DFT results

- TiS (Fm-3m): PBEsol (remark: doubtful: it includes the strain energy of another functional's geometry) energy relative to the R-3m structure 144.3 meV/atom